## 8-formula-unit CaTiO3 perovskite supercell with 2 Ba substituted for Ca and 2 Zr for Ti, one quasi-random supercell, relaxed to zero stress, SG Cc
GGA-PBEsol results
remark: not checked against measurements
highest zone-center optical phonon (40-atom cell, no LO-TO splitting): 804 cm-1